Computed values

- rutile cell of 8 TiO2 formula units with 2 Ti replaced with Y and 1 O atom removed, lowest arrangement found, (110) film at -2% biaxial strain, space group Cm: PBEsol (remark: not checked against measurements; for one orientation of the dopants; its symmetry isn't settled; a negative frequency is imaginary) lowest optical phonon frequency ω(Γ) for the 23-atom cell with no LO-TO correction -4 cm-1, Gamma-point frequency of the top optical branch (23-atom cell, nonanalytic term omitted) 844 cm-1
- BaTiO3 (perovskite, 8 f.u.) with La-for-Ba substitution (×2) and Ba vacancy (×1), lowest arrangement found, stress-free, space group Cm: PBEsol (remark: not checked against measurements) lowest optical phonon frequency ω(Γ) for the 39-atom cell with no LO-TO correction 67 cm-1, Gamma-point frequency of the top optical branch (39-atom cell, nonanalytic term omitted) 795 cm-1
- perovskite compound KTaO3, (001) film at +3% biaxial strain, space group Amm2: PBEsol (remark: not checked against measurements) lowest optical phonon frequency ω(Γ) for the 20-atom cell with no LO-TO correction 86 cm-1, Gamma-point frequency of the top optical branch (20-atom cell, nonanalytic term omitted) 893 cm-1
- rutile cell of 8 TiO2 formula units with 2 Ti replaced with La and 1 O atom removed, lowest arrangement found, (001) film at -2% biaxial strain, space group P1: PBEsol (remark: not checked against measurements; the rutile cell is partly reconstructed) lowest optical phonon frequency ω(Γ) for the 23-atom cell with no LO-TO correction 83 cm-1, Gamma-point frequency of the top optical branch (23-atom cell, nonanalytic term omitted) 837 cm-1